First-principles data

At the r²SCAN level, AgInF6 (#148) shows a n(Ag 4d) per atom summed over filled states of 8.9, a centre of gravity of the occupied Ag 4d states with respect to the top of the valence band of -3.34 eV, a n(In 5s) per atom summed over filled states of 0.4, a centre of gravity of the occupied In 5s states with respect to the top of the valence band of -4.90 eV, a n(In 5p) per atom summed over filled states of 0.5 and a centre of gravity of the occupied In 5p states with respect to the top of the valence band of -3.17 eV.
According to r²SCAN, AgCuOS (#11) has a n(S 3p) per atom summed over filled states of 4.8 and a mean energy of the filled sulfur 3p states measured from the Fermi level of -3.10 eV.
At the r²SCAN level, La2GdAuO6 (#2) shows a n(La 5d) per atom summed over filled states of 1.2, a centre of gravity of the occupied La 5d states with respect to the top of the valence band of -2.43 eV, a n(La 4f) per atom summed over filled states of 0.2, a centre of gravity of the occupied La 4f states with respect to the top of the valence band of -1.50 eV, a n(Gd 5d) per atom summed over filled states of 1.1 and a centre of gravity of the occupied Gd 5d states with respect to the top of the valence band of -2.31 eV.
At the r2SCAN+rVV10 level, Ba9Bi3N2 (#164) shows a n(Ba 5p) per atom summed over filled states of 6.0, a mean energy of the filled barium 5p states measured from the Fermi level of -14.70 eV, a n(Bi 6s) per atom summed over filled states of 1.8, a mean energy of the filled bismuth 6s states measured from the Fermi level of -10.93 eV, a n(Bi 6p) per atom summed over filled states of 4.7 and a mean energy of the filled bismuth 6p states measured from the Fermi level of -2.48 eV.
According to r²SCAN, HfRuRh2B (#123) has a n(Hf 5d) per atom summed over filled states of 2.6, a mean energy of the filled hafnium 5d states measured from the Fermi level of -3.05 eV, a n(Ru 4d) per atom summed over filled states of 7.4, a mean energy of the filled ruthenium 4d states measured from the Fermi level of -2.67 eV, a n(Rh 4d) per atom summed over filled states of 8.2 and a mean energy of the filled rhodium 4d states measured from the Fermi level of -3.29 eV.
At the r²SCAN level, Y2Ti2Si2C (#139) shows a n(Y 4d) per atom summed over filled states of 2.1, a mean energy of the filled yttrium 4d states measured from the Fermi level of -2.53 eV, a n(Ti 3d) per atom summed over filled states of 2.8, a mean energy of the filled titanium 3d states measured from the Fermi level of -2.57 eV, a n(Si 3p) per atom summed over filled states of 3.2 and a mean energy of the filled silicon 3p states measured from the Fermi level of -2.58 eV.
According to r²SCAN, Nb2Au (#129) has a n(Nb 4d) per atom summed over filled states of 4.2, a mean energy of the filled niobium 4d states measured from the Fermi level of -1.89 eV, a n(Au 5d) per atom summed over filled states of 9.5 and a mean energy of the filled gold 5d states measured from the Fermi level of -5.30 eV.
At the r²SCAN level, Ge11Si18P3 (P1) shows a n(P 3p) per atom summed over filled states of 3.6 and a mean energy of the filled phosphorus 3p states measured from the Fermi level of -4.93 eV.
At the r²SCAN level, LaHfNbN3 (#11) shows a n(La 5d) per atom summed over filled states of 1.6, a mean energy of the filled lanthanum 5d states measured from the Fermi level of -3.45 eV, a n(La 4f) per atom summed over filled states of 0.3, a mean energy of the filled lanthanum 4f states measured from the Fermi level of -2.49 eV, a n(Hf 5d) per atom summed over filled states of 2.1 and a mean energy of the filled hafnium 5d states measured from the Fermi level of -3.74 eV.
According to r2SCAN+rVV10, LaIrIn2Bi (P4/mmm) has a n(In 5s) per atom summed over filled states of 1.3, a mean energy of the filled indium 5s states measured from the Fermi level of -5.24 eV, a n(In 5p) per atom summed over filled states of 1.7, a n(Bi 6s) per atom summed over filled states of 1.8, a mean energy of the filled bismuth 6s states measured from the Fermi level of -10.23 eV and a n(Bi 6p) per atom summed over filled states of 3.5.
According to r2SCAN+rVV10, KEu2Cl6 (#162) has a n(K 3p) per atom summed over filled states of 6.0, a mean energy of the filled potassium 3p states measured from the Fermi level of -12.90 eV, a n(Eu 5d) per atom summed over filled states of 1.4, a n(Eu 4f) per atom summed over filled states of 6.5, a mean energy of the filled europium 4f states measured from the Fermi level of -0.71 eV and a n(Cl 3p) per atom summed over filled states of 5.5.
According to r²SCAN, ε-Au3In has a n(Au 5d) per atom summed over filled states of 9.7, a mean energy of the filled gold 5d states measured from the Fermi level of -4.65 eV, a n(In 5s) per atom summed over filled states of 1.3, a mean energy of the filled indium 5s states measured from the Fermi level of -6.21 eV, a n(In 5p) per atom summed over filled states of 2.4 and a mean energy of the filled indium 5p states measured from the Fermi level of -4.17 eV.
At the r²SCAN level, BaPdZnSn2 (#119) shows a n(Ba 5p) per atom summed over filled states of 6.0, a mean energy of the filled barium 5p states measured from the Fermi level of -13.60 eV, a n(Pd 4d) per atom summed over filled states of 9.4, a mean energy of the filled palladium 4d states measured from the Fermi level of -2.87 eV, a n(Zn 3d) per atom summed over filled states of 10 and a mean energy of the filled zinc 3d states measured from the Fermi level of -7.58 eV.
According to r²SCAN, Sc3IrGe3 (Cmcm) has a n(Sc 3d) per atom summed over filled states of 1.9, a mean energy of the filled scandium 3d states measured from the Fermi level of -2.01 eV, a n(Ir 5d) per atom summed over filled states of 8.1, a mean energy of the filled iridium 5d states measured from the Fermi level of -3.15 eV, a n(Ge 4s) per atom summed over filled states of 1.3 and a mean energy of the filled germanium 4s states measured from the Fermi level of -9.42 eV.
According to r²SCAN, HfZrNiSi2 (C2/m) has a n(Hf 5d) per atom summed over filled states of 3.2, a mean energy of the filled hafnium 5d states measured from the Fermi level of -2.32 eV, a n(Zr 4d) per atom summed over filled states of 3.2, a mean energy of the filled zirconium 4d states measured from the Fermi level of -2.68 eV, a n(Ni 3d) per atom summed over filled states of 8.9 and a mean energy of the filled nickel 3d states measured from the Fermi level of -2.57 eV.
According to r²SCAN, Fe6AlGe (#123) has a n(Fe 3d) per atom summed over filled states of 6.8, a mean energy of the filled iron 3d states measured from the Fermi level of -2.70 eV, a n(Al 3p) per atom summed over filled states of 2.7, a mean energy of the filled aluminum 3p states measured from the Fermi level of -3.82 eV, a n(Ge 4s) per atom summed over filled states of 1.5 and a mean energy of the filled germanium 4s states measured from the Fermi level of -10.09 eV.
At the r2SCAN+rVV10 level, Sn2AsSe (#166) shows a n(Sn 5s) per atom summed over filled states of 1.7, a mean energy of the filled tin 5s states measured from the Fermi level of -6.31 eV, a n(Sn 5p) per atom summed over filled states of 1.9, a n(As 4s) per atom summed over filled states of 1.6, a mean energy of the filled arsenic 4s states measured from the Fermi level of -10.86 eV and a n(As 4p) per atom summed over filled states of 3.7.
At the r²SCAN level, Sc3AlC3 (Pmma) shows a n(Sc 3d) per atom summed over filled states of 1.8, a mean energy of the filled scandium 3d states measured from the Fermi level of -2.76 eV, a n(Al 3p) per atom summed over filled states of 2.3, a mean energy of the filled aluminum 3p states measured from the Fermi level of -2.82 eV, a n(C 2p) per atom summed over filled states of 3.3 and a mean energy of the filled carbon 2p states measured from the Fermi level of -4.09 eV.
At the r²SCAN level, Y4SiS3 (#221) shows a n(Y 4d) per atom summed over filled states of 2.1, a n(Si 3p) per atom summed over filled states of 3.2, a mean energy of the filled silicon 3p states measured from the Fermi level of -2.11 eV, a n(S 3p) per atom summed over filled states of 4.7 and a mean energy of the filled sulfur 3p states measured from the Fermi level of -5.21 eV.
According to r2SCAN+U, Gd2W2O7 (#88) has a n(Gd 5d) per atom summed over filled states of 1.1, a centre of gravity of the occupied Gd 5d states with respect to the top of the valence band of -5.18 eV, a n(Gd 4f) per atom summed over filled states of 7.1, a centre of gravity of the occupied Gd 4f states with respect to the top of the valence band of -4.78 eV, a n(W 5d) per atom summed over filled states of 3.5 and a centre of gravity of the occupied W 5d states with respect to the top of the valence band of -4.18 eV.
According to r²SCAN, GdCuAl (#189) has a n(Gd 5d) per atom summed over filled states of 2.3, a mean energy of the filled gadolinium 5d states measured from the Fermi level of -2.14 eV, a n(Gd 4f) per atom summed over filled states of 7.0, a mean energy of the filled gadolinium 4f states measured from the Fermi level of -5.14 eV, a n(Cu 3d) per atom summed over filled states of 9.7 and a mean energy of the filled copper 3d states measured from the Fermi level of -3.40 eV.
According to r²SCAN, La5Ge3N9 (#41) has a n(La 5d) per atom summed over filled states of 1.3, a centre of gravity of the occupied La 5d states with respect to the top of the valence band of -2.19 eV, a n(La 4f) per atom summed over filled states of 0.2, a centre of gravity of the occupied La 4f states with respect to the top of the valence band of -1.32 eV, a n(Ge 4s) per atom summed over filled states of 0.8 and a centre of gravity of the occupied Ge 4s states with respect to the top of the valence band of -9.66 eV.
According to r²SCAN, Rb2K(CO3)2 (#12) has a n(Rb 4p) per atom summed over filled states of 6.0, a mean energy of the filled rubidium 4p states measured from the Fermi level of -9.44 eV, a n(K 3p) per atom summed over filled states of 6.0, a mean energy of the filled potassium 3p states measured from the Fermi level of -12.01 eV, a n(C 2p) per atom summed over filled states of 1.4 and a mean energy of the filled carbon 2p states measured from the Fermi level of -5.95 eV.
According to r2SCAN+rVV10, C12H16FNO5 (#4) has a n(N 2p) per atom summed over filled states of 3.8, a centre of gravity of the occupied N 2p states with respect to the top of the valence band of -5.33 eV, a n(F 2p) per atom summed over filled states of 5.3 and a centre of gravity of the occupied F 2p states with respect to the top of the valence band of -6.27 eV.